First-principles data

## Ga3B2As5 (Imm2), neutral As vacancy (next to 1 B), 50-atom cell, from the pure elements
r2SCAN+rVV10 results
remark: doubtful: it includes the strain energy of another functional's geometry
defect formation energy: 3.03 eV

## LiBa3Nb2O9 (P-3m1, No. 164), neutral V_O (next to 1 Li and 1 Nb), relative to the pure elements, supercell of 30 atoms
PBEsol results
defect formation energy: -0.38 eV

## BaMo6Te8 (R-3, No. 148), neutral Mo_Te (3-fold site), relative to the pure elements, supercell of 30 atoms
PET-OMAD-S (machine-learned potential) results
defect formation energy: 4.39 eV

## CaMnOS (Cmc2_1, No. 36), neutral V_S, relative to the pure elements, supercell of 32 atoms
r²SCAN results
remark: not the ground state
defect formation energy: 4.46 eV

## HfSn2S2Se4, neutral V_Se (next to 2 Hf and 1 Sn) in a sheet, relative to the pure elements, supercell of 27 atoms
LDA results
remark: doubtful: it includes the strain energy of another functional's geometry
defect formation energy: 1.49 eV

## BaCuGa3 (I4mm), neutral H interstitial, 25-atom cell, from the pure elements
PBEsol results
defect formation energy: -0.12 eV

## HfTiSe4 (Imma, No. 74), neutral F_i, relative to the pure elements, supercell of 24 atoms
optB88-vdW results
remark: doubtful: it includes the strain energy of another functional's geometry
defect formation energy: -0.63 eV

## Ag3In5Sn (Cm, No. 8), neutral Ag_In (site 3 of 5), relative to the pure elements, supercell of 27 atoms
LDA results
remark: doubtful: it includes the strain energy of another functional's geometry
defect formation energy: 0.25 eV

## LiTiNO (Pmmn), neutral Li-on-Ti antisite, 32-atom cell, from the pure elements
MACE-MPA-0 (machine-learned potential) results
defect formation energy: 5.40 eV

## Y4RuIr (C2/c, No. 15), neutral V_Y (12-fold site), relative to the pure elements, supercell of 24 atoms
PBEsol results
defect formation energy: 2.45 eV

## InGa2AlP4 (Amm2, No. 38), neutral Al_In (site 1 of 2), relative to the pure elements, supercell of 32 atoms
WC results
remark: doubtful: it includes the strain energy of another functional's geometry
defect formation energy: -0.85 eV

## Cu2ZnSnO4 (C2/m, No. 12), neutral V_Sn, relative to the pure elements, supercell of 32 atoms
r²SCAN results
remark: doubtful
defect formation energy: 6.63 eV

## PbTi2O5 (Pmmn), neutral Ti vacancy, 32-atom cell, from the pure elements
HSE06 results
defect formation energy: 13.22 eV

## YRuGa (P-6m2), neutral Ga-on-Y antisite, 36-atom cell, from the pure elements
HSE06 results
remark: doubtful: it includes the strain energy of another functional's geometry
defect formation energy: 1.69 eV

## In3Ga4P7 (R3m, No. 160), neutral P_Ga (site 1 of 4), relative to the pure elements, supercell of 42 atoms
MS0 results
remark: doubtful: it includes the strain energy of another functional's geometry
defect formation energy: 3.16 eV

## Pb2SeTe (Pmm2, No. 25), neutral Te_i, relative to the pure elements, supercell of 32 atoms
MACE-MPA-0 (machine-learned potential) results
remark: doubtful
defect formation energy: 0.87 eV